Simulation summary

Q: What does DFT (r2SCAN) give for clean Si-terminated IrSi(100) surface (MnP-type structure) (cut with its top layer 0.76 Å above the next (Si) layer, primitive surface cell)?
A: The Δd$_{12}$ is 18.9 %.

Task: estimate the DFT (r2SCAN) result for hcp Ru(10-10) with a flat, clean surface (cut with its top layer 0.78 Å above the next, 92 Å² surface cell).
Answer: Δd$_{12}$ -12.2 %

Q: What does DFT (r2SCAN) give for Al-terminated A15 Mo3Al(111) with a flat, clean surface (primitive surface cell)?
A: The Δd$_{12}$ is 7.6 %.

Q: What does DFT (r2SCAN) give for fcc Cu(310) with a flat, clean surface (primitive surface cell)?
A: The Δd$_{12}$ is -10.6 %.

Task: estimate the DFT (r2SCAN) result for clean Ru-terminated RuAl(210) surface (CsCl-type structure) (primitive surface cell).
Answer: Δd$_{12}$ -16.4 %

Q: What does DFT (r2SCAN) give for clean, step-free C40 VSi$_2$(10-11) surface terminated by Si (cut with its top layer 0.52 Å above the next (Si/V) layer, primitive surface cell)?
A: The Δd$_{12}$ is 1.6 %.